Task: estimate the DFT-PBEsol result for AlAuV₂ in I4/mmm.
Answer: second-order elastic constant C33 312.0 GPa, second-order elastic constant C44 124.5 GPa and Poisson's ratio (Voigt–Reuss–Hill average) 0.361

Task: estimate the hybrid DFT (HSE06) result for PdPtOCl2 in C2/c.
Answer: calculated direct band gap 2.384 eV

Task: estimate the PBE0 result for CH₂ClI in Pna2₁ (+0.5% biaxial strain in the (001) plane).
Answer: calculated direct band gap 5.406 eV

As measured, unstrained TaS2 (1T, P-3m1) has a = 3.346, c = 5.859 Å. As measured, unstrained TaS2 (1s, P-3m1) has a density of 7.16 g/cm³ (x-ray).
Task: estimate the r²SCAN+D3(BJ) result for 1T-tantalum disulfide (-1% uniaxial strain along [11-20]).
Answer: a-axis lattice constant 3.362 angstrom, unit-cell edge length c 5.925 angstrom, mass density 7.062 g/cm3, ⟨dNN⟩ 2.461 angstrom, shortest bond length from Ta to its first coordination sphere 2.461 angstrom and longest Ta bond length in the first coordination shell 2.466 angstrom